First-principles data

At the DD-PBE0 on HSE06 geometries level, a lutetium atom occupying a hafnium lattice site next to an oxygen vacancy in monoclinic hafnium(IV) oxide in P21/c (charge 0, spin 1/2, on the O site with 3 Hf at a mean 2.08 Å, about C1 symmetry) shows a net unpaired spin on all hafnium atoms combined of 0.52 electrons, a net unpaired spin on all lutetium atoms combined of 0.15 electrons and a net unpaired spin on all oxygen atoms combined of 0.33 electrons.
At the DFT (r2SCAN) level, an O atom (bonded to 3 In and 1 Ga; 2.74 Å from the defect) at interstitial H (charge -1; as a hydroxyl; nearest metals Ga at 2.3 Å, Ga at 2.4 Å, In at 2.8 Å, In at 3.0 Å and In at 3.1 Å) in amorphous InGaO_x (In/Ga = 3/1) (remark: such values missed their lab check; a learned potential made the glass; it may ionize in a larger cell; metals trap two of the electrons, and in HSE06 such forms are almost never as stable as charge +1) shows a ¹⁷O NMR quadrupolar coupling parameter C_Q of 3.43 MHz and an electric field gradient asymmetry parameter of 0.18.